Calculated properties

We ran HSE06 on L12-ordered CuAu<sub>3</sub> (+1% (110) biaxial strain) and found that its strain energy is 1.067 meV atom⁻¹ and its avg. in-plane stress (+ = tension) is 1.414 GPa.